First-principles data

- amorphous SiO2 with a surface OH density of 4.1 nm⁻², band of the O-H stretch of weakly hydrogen-bonded OH bonded to Si (one mode per cell) at the reacting site before the step O-H* + (O)2Hf(C5H5)(NMe2)* → (O)3Hf(C5H5)* + HNMe2 (earlier: HfCp(NMe2)3 binds at O-H and loses NMe2 as HNMe2, then the grafted group loses NMe2 as HNMe2 to another O-H), 1.5 nm² cell: PBEsol (remark: one small patch, and a learned potential made the glass) average length of the stretching bonds 0.977 Å
- clean, 2×1-reconstructed (001) face of silicon, band of the antisymmetric Ge-H stretch of GeH2 bonded to two Ge (one mode per cell) at the reacting site after the step Ge2H6(g) → Ge2H5* + H* (at neighbouring atoms of two dimers in one row (bare Si and bare Ge)), 2.4 nm² cell: PBEsol (remark: the product may have lower forms) average length of the stretching bonds 1.536 Å
- Ru(0001), with a quarter layer of O in hcp hollows (2×2), band of the symmetric N-C stretch of CH3 bonded to N (4 modes per cell) at the reacting site after the step Ti(NMe2)4 → Ti(NMe2)3* + NMe2*, 1.0 nm² cell: r²SCAN+rVV10 (remark: the product may have lower forms) average length of the stretching bonds 1.457 Å, Cartesian interatomic force constant along the bond 18.7 eV/Å²
- OH-covered monoclinic HfO2(-111) (2.3 terminal OH nm⁻², 2.3 bridging OH nm⁻²), band of the O-H stretch of OH bonded to Al and Hf (one mode per cell) at the reacting site after the step O-H* + AlMe3 → O-AlMe2* + CH4, 1.3 nm² cell: rev-vdW-DF2 (remark: the product may have lower forms) average length of the stretching bonds 0.976 Å